Simulation summary

Task: estimate the detailed balance with unit sticking on optB88-vdW//rev-vdW-DF2 result for (CH3)3CNH2 on Si-terminated Mo5Si3(110) (remark: the same calculation in rev-vdW-DF2 missed its lab check on binding energies).
Answer: log10 of the rate constant for desorption in s⁻¹ at 200 °C 6.5, log10 of the rate constant for desorption in s⁻¹ at 300 °C 8.3 and log10 of the rate constant for desorption in s⁻¹ at 400 °C 9.6

Task: estimate the detailed balance with unit sticking on optB88-vdW//rev-vdW-DF2 result for SiH3Cl adsorbed on the Si-terminated (112) surface of tetragonal WSi2 (remark: the same calculation in rev-vdW-DF2 missed its lab check on binding energies).
Answer: log10 of the rate constant for desorption in s⁻¹ at 200 °C 11.3, log10 of the rate constant for desorption in s⁻¹ at 300 °C 11.8 and log10 of the rate constant for desorption in s⁻¹ at 400 °C 12.1

Q: What does detailed balance with unit sticking on rev-vdW-DF2 give for CH3OH on Al-terminated Al3Ta(110) (remark: this method missed its lab check on binding energies)?
A: The log10 of the rate constant for desorption in s⁻¹ at 200 °C is 8.9, the log10 of the rate constant for desorption in s⁻¹ at 300 °C is 10.1 and the log10 of the rate constant for desorption in s⁻¹ at 400 °C is 10.9.

Task: estimate the detailed balance with unit sticking on optB88-vdW//rev-vdW-DF2 result for cyclo[CH(SiCl3)CHCHCHCH] adsorbed on Ni/Si-terminated NiSi(010) (axes b < a < c) (remark: the same calculation in rev-vdW-DF2 missed its lab check on binding energies).
Answer: log10 of the rate constant for desorption in s⁻¹ at 200 °C -4.2, log10 of the rate constant for desorption in s⁻¹ at 300 °C -0.1 and log10 of the rate constant for desorption in s⁻¹ at 400 °C 2.8

Q: What does detailed balance with unit sticking on rev-vdW-DF2 give for AlF_ads on rhodium (211) (remark: this method missed its lab check on binding energies)?
A: The log10 of the rate constant for desorption in s⁻¹ at 200 °C is -24.2, the log10 of the rate constant for desorption in s⁻¹ at 300 °C is -17.3 and the log10 of the rate constant for desorption in s⁻¹ at 400 °C is -12.4.

Q: What does detailed balance with unit sticking on optB88-vdW//rev-vdW-DF2 give for Si3H8 adsorbate on the silicon-terminated (111) face of TiSi2 in the C54 structure (remark: the same calculation in rev-vdW-DF2 missed its lab check on binding energies; some starts fell apart, so it may be short-lived)?
A: The log10 of the rate constant for desorption in s⁻¹ at 200 °C is 10.7, the log10 of the rate constant for desorption in s⁻¹ at 300 °C is 12.0 and the log10 of the rate constant for desorption in s⁻¹ at 400 °C is 12.9.

Task: estimate the detailed balance with unit sticking on r²SCAN+rVV10//rev-vdW-DF2 result for MoF3 adsorbed on Si-terminated tetragonal MoSi2(112) (remark: the same calculation in rev-vdW-DF2 missed its lab check on binding energies).
Answer: log10 of the rate constant for desorption in s⁻¹ at 200 °C -17.8, log10 of the rate constant for desorption in s⁻¹ at 300 °C -11.5 and log10 of the rate constant for desorption in s⁻¹ at 400 °C -7.1

Task: estimate the detailed balance with unit sticking on r²SCAN+rVV10//rev-vdW-DF2 result for Al(CH3)2Cl adsorbed on Ru(0001) (remark: the same calculation in rev-vdW-DF2 missed its lab check on binding energies; some starts fell apart, so it may be short-lived).
Answer: log10 of the rate constant for desorption in s⁻¹ at 200 °C -6.3, log10 of the rate constant for desorption in s⁻¹ at 300 °C -2.1 and log10 of the rate constant for desorption in s⁻¹ at 400 °C 0.9

Task: estimate the detailed balance with unit sticking on r²SCAN+rVV10//rev-vdW-DF2 result for adsorbed SiH3Br on the silicon-terminated (210) surface of TiSi (indexed with b < c < a) (remark: the same calculation in rev-vdW-DF2 missed its lab check on binding energies).
Answer: log10 of the rate constant for desorption in s⁻¹ at 200 °C -0.1, log10 of the rate constant for desorption in s⁻¹ at 300 °C 2.8 and log10 of the rate constant for desorption in s⁻¹ at 400 °C 4.8

Q: What does detailed balance with unit sticking on rev-vdW-DF2 give for Al(N(CH3)2)Cl2 adsorbed on Al-terminated θ-CuAl2(001) (remark: this method missed its lab check on binding energies)?
A: The log10 of the rate constant for desorption in s⁻¹ at 200 °C is -5.3, the log10 of the rate constant for desorption in s⁻¹ at 300 °C is -1.2 and the log10 of the rate constant for desorption in s⁻¹ at 400 °C is 1.6.

Q: What does detailed balance with unit sticking on r²SCAN+rVV10//rev-vdW-DF2 give for MoOI4 adsorbed on Si-terminated Mo3Si(110) (remark: the same calculation in rev-vdW-DF2 missed its lab check on binding energies)?
A: The log10 of the rate constant for desorption in s⁻¹ at 200 °C is -29.6, the log10 of the rate constant for desorption in s⁻¹ at 300 °C is -21.2 and the log10 of the rate constant for desorption in s⁻¹ at 400 °C is -15.4.

Task: estimate the detailed balance with unit sticking on r²SCAN+rVV10//rev-vdW-DF2 result for adsorbed Si2H6 on the silicon-terminated (210) surface of HfSi (indexed with b < c < a) (remark: the same calculation in rev-vdW-DF2 missed its lab check on binding energies).
Answer: log10 of the rate constant for desorption in s⁻¹ at 200 °C -1.1, log10 of the rate constant for desorption in s⁻¹ at 300 °C 2.1 and log10 of the rate constant for desorption in s⁻¹ at 400 °C 4.4

Task: estimate the detailed balance with unit sticking on RPBE//rev-vdW-DF2 result for CH3NH2_ads on nickel (111) (remark: the same calculation in rev-vdW-DF2 missed its lab check on binding energies).
Answer: log10 of the rate constant for desorption in s⁻¹ at 200 °C 12.6, log10 of the rate constant for desorption in s⁻¹ at 300 °C 13.2 and log10 of the rate constant for desorption in s⁻¹ at 400 °C 13.7

Q: What does detailed balance with unit sticking on rev-vdW-DF2 give for Hdmap adsorbed on Al/Ni-terminated NiAl(110) (Hdmap: 1-dimethylamino-2-propanol) (remark: this method missed its lab check on binding energies)?
A: The log10 of the rate constant for desorption in s⁻¹ at 200 °C is 6.5, the log10 of the rate constant for desorption in s⁻¹ at 300 °C is 8.4 and the log10 of the rate constant for desorption in s⁻¹ at 400 °C is 9.7.

Task: estimate the detailed balance with unit sticking on r²SCAN+rVV10//rev-vdW-DF2 result for AlF adsorbed on Al-terminated γ-TiAl(110) (remark: the same calculation in rev-vdW-DF2 missed its lab check on binding energies; the slab's lower magnetic state isn't used).
Answer: log10 of the rate constant for desorption in s⁻¹ at 200 °C -11.6, log10 of the rate constant for desorption in s⁻¹ at 300 °C -6.9 and log10 of the rate constant for desorption in s⁻¹ at 400 °C -3.7

Task: estimate the detailed balance with unit sticking on optB88-vdW//rev-vdW-DF2 result for BH2Cl_ads on iridium (111) (remark: the same calculation in rev-vdW-DF2 missed its lab check on binding energies).
Answer: log10 of the rate constant for desorption in s⁻¹ at 200 °C -3.2, log10 of the rate constant for desorption in s⁻¹ at 300 °C 0.3 and log10 of the rate constant for desorption in s⁻¹ at 400 °C 2.7